crystal	space group	system	theory	remark	calculated band gap [eV]	measured
CdAsP	C2	on the lattice of CdSbP	BEEF-vdW	doubtful: the gap is so narrow that the bands may be crossed or inverted	0.06	-
CuAgGa₂Se₄ (copper silver gallium selenide)	#1	-	DFT (PBEsol)	-	0.00	-
Cu3AsSe4	I-42m	+1.8% shear strain between [100] and [001]	hybrid DFT (HSE06)	-	0.00	unstrained Cu3AsSe4 (I-42m): band gap 0.88 eV (298 K)
Co9InSn2	P-3m1	on the lattice of Co9AuSn2	DFT (PBEsol)	-	0.00	-